DFT results

[RPBE at r2SCAN's lattice] silicon, complex formed by a F interstitial defect and an O interstitial defect, defect charge -1, Cs point symmetry: mean distance from O to 2 Si neighbours (for the defect's O, 64-site cell, one k-point) = 1.665 Å, bond length F-Si (at the defect, 64-site cell, one k-point) = 1.933 Å